Calculated properties

crystal; symmetry; system; functional; ionization potential [eV]
SiSn; P4322; (001) surface, 4.5 Å film, hydrogen-capped; HSE06; 5.91
CuGeO3; -; free-standing 2D crystal; r²SCAN; 6.90
K2MgSnTe4; I-42m; (100) slab, film thickness 4.3 Å; GGA-PBEsol; 5.51
Mg2AgInS4; Cm; (010) slab, film thickness 6.1 Å; r²SCAN+D4; 5.46
TiSnS4; Imma; (110) surface, 10.0 Å film; WC; 6.25
MgZn2Te3; C222_1; (110) slab, film thickness 5.9 Å; HSE06; 6.21
LiCdI3; C2/m; free-standing 2D crystal, 2L; rev-vdW-DF2; 6.37
MgBe2Se3; Cc; (010) surface, 11.5 Å film; TASK; 6.14
orthorhombic ZnGeN2; Pna21; (010) surface, 12.8 Å film; LAK; 6.24
ErSCl; Pmmn; free-standing 2D crystal, 2L; r²SCAN+D3(BJ); 6.92
ScAlO3; P21/m; (010) surface, 11.3 Å film; HSE12s; 6.55
LiMgH3; R-3; (11-20) slab, film thickness 7.4 Å; LAK; 5.73
tetragonal KBH4; -; (001) slab, film thickness 16.3 Å; r²SCAN; 6.96
orthorhombic BeSiN2; -; (100) slab, film thickness 12.4 Å; r²SCAN; 5.92
K2SCl6; C2/m; (001) slab, film thickness 11.1 Å; GGA-PBEsol; 6.35
BaZn2Sb2; P-3m1; (10-11) slab, film thickness 10.5 Å; r²SCAN; 3.76
AgInS2; Pna21; (100) surface, 14.0 Å film; HSE06; 6.33
Sr2SbBr; I4_1/amd; (101) slab, film thickness 17.5 Å; GGA-PBEsol; 2.95
Sr4CaS5; I4/mmm; (100) surface, 4.2 Å film; GGA-PBEsol; 4.68
Ba2Ta2O7; C2/m; (110) slab, film thickness 6.2 Å; MGGAC; 6.42
Al6AsSb5; C2; (100) slab, film thickness 12.9 Å; TPSS; 4.95
K2HSBr; P2_1/m; (010) slab, film thickness 14.4 Å; r²SCAN; 5.04
Rb2TiF5; Immm; (010) slab, film thickness 15.8 Å; HSE06; 3.60
beta-Co2As2O7; C2/m; (110) slab, film thickness 5.0 Å; HSE06; 7.88